First-principles data

Within hybrid DFT (HSE06), NaSiH<sub>3</sub> (space group R3m, #160) is found to have a calculated direct gap E<sub>g</sub>^dir of 4.01 eV.